{"formula": "chalcopyrite copper aluminum ditelluride", "case": "gap: HSE06, wavelength: 1550, thickness: 500", "xc": "r²SCAN", "calculated Kane energy of the transition across the least direct gap [eV]": 3.06}
{"formula": "Sr₇In₃N₂", "sg": "Cmmm, orthorhombic", "case": "(041) slab", "xc": "r²SCAN", "surface energy [J/m2]": 0.6}
{"formula": "HoFe₃B₂", "sg": "P6/mmm, hexagonal", "case": "double counting: fixed, bands: r2scan, kelvin: 600, wavelength: 5000", "xc": "r2SCAN+DMFT at 600 K with a fixed double counting", "remark": "4f levels left out", "paramagnet's gap in DMFT's optics [eV]": 0.0, "reflectance at 5000 nm by DMFT [%]": 86, "absorption coefficient at 5000 nm by DMFT [per μm]": 33.0, "weight of the conductivity under 0.5 eV by DMFT, as a share of the bands' [%]": 93, "solar absorptance of a flat surface by DMFT [%]": 42.8, "daylight transmittance of a metal's 10 nm film by DMFT [%]": 24}
{"formula": "ScVSi", "sg": "P4/nmm, tetragonal", "xc": "PBEsol", "largest atomic moment [μB]": 0.13, "magnetisation [T]": 0.08, "size of the spin polarisation at Fermi level [%]": 2, "lead of parallel spins over the best other order [meV per magnetic atom]": 5}
{"formula": "Ca₆GeO₈", "sg": "Fm3̄m, cubic", "xc": "r²SCAN", "volume [Å³/atom]": 14}
{"formula": "Pd₃Bi₂S₂", "sg": "I2₁3, cubic", "xc": "r²SCAN", "shear modulus [GPa]": 16, "Young's modulus [GPa]": 44}
{"formula": "SrV₂(PO₄)₂F₂", "sg": "P1, triclinic", "xc": "Boltzmann equation in r2SCAN+U", "remark": "without scattering by spins", "ratio of the best direction's lattice thermal conductivity to the worst's at 300 K by the Boltzmann equation in r2SCAN+U": 1.45, "lattice thermal conductivity in its worst direction at 300 K by the Boltzmann equation in r2SCAN+U [W/(m K)]": 2.38, "mean lattice thermal conductivity in r2SCAN+U at 300 K [W/(m K)]": 2.92}
{"formula": "Ti₃V", "sg": "Cmcm, orthorhombic", "xc": "r²SCAN", "spin polarisation of the current, negative for the minority spin [%]": 0.00, "lowest plasma frequency of any direction [eV]": 2.68, "highest plasma frequency of any direction [eV]": 3.64, "resistivity times mean free path [10⁻¹⁶ Ω m²]": 14.7, "resistivity times mean free path, along the best axis [10⁻¹⁶ Ω m²]": 10.4, "resistivity times mean free path, along the worst axis [10⁻¹⁶ Ω m²]": 19.9}
{"formula": "Mg₂ZrIr₃", "sg": "Cmmm, orthorhombic", "xc": "r²SCAN", "shear modulus [GPa]": 89, "Young's modulus [GPa]": 227}
{"formula": "Mg₂InPN₄", "sg": "Pmn2₁, orthorhombic", "xc": "Boltzmann equation in r2SCAN", "share of the lattice thermal conductivity that is tunnelling between modes at 300 K by the Boltzmann equation in r2SCAN [%]": 0.57, "ratio of the best direction's lattice thermal conductivity to the worst's at 300 K by the Boltzmann equation in r2SCAN": 1.34, "lattice thermal conductivity in r2SCAN at 300 K in the worst direction [W/(m K)]": 25.1, "mean width of the phonons, as a share of their frequency, at 300 K by the Boltzmann equation in r2SCAN [%]": 0.58, "mean lattice thermal conductivity at 300 K by the Boltzmann equation in r2SCAN [W/(m K)]": 30.70}
{"formula": "Mg₂CdO₃", "sg": "I4/mmm, tetragonal", "xc": "r2SCAN+rVV10", "density [g/cm³]": 5.37, "energy above competing phases [meV/atom]": 122, "cohesive energy [eV/atom]": 4.58}
{"formula": "Mg₃Se₂S", "sg": "Cc, monoclinic", "xc": "strained cells' levels (r2SCAN, without spin-orbit coupling)", "electrons' deformation potential [eV]": 3.0}